DFT results

Task: estimate the rev-vdW-DF2//r2SCAN+rVV10 result for the reaction Al* + SiF4(g) → [1 Si in Al's place, with 1 F adsorbed]* + AlF3(g) at a top Al atom (originally bonded to 3 O) on uncovered amorphous Al2O3 surface (surface unit cell of 1.11 nm²) (remark: not checked against measurements; one patch of a glass that a learned potential made).
Answer: energy change of the conversion reaction -0.45 eV

Task: estimate the rev-vdW-DF2//r2SCAN+rVV10 result for the reaction Hf* + TaCl5(g) → [1 Ta in Hf's place, with 1 Cl adsorbed]* + HfCl4(g) at a top Hf atom (originally bonded to 6 O) on bare monoclinic HfO2(-111) (1.31 nm² cell) (remark: not checked against measurements).
Answer: energy change of the conversion reaction -1.09 eV

Q: What does rev-vdW-DF2//r2SCAN+rVV10 give for the reaction In* + GaCl3(g) → [1 Ga in In's place]* + InCl3(g) at a top In atom (originally bonded to 5 O) on clean bixbyite In2O3(111) (surface unit cell of 1.78 nm²) (remark: not checked against measurements)?
A: The energy change of the conversion reaction is 0.15 eV.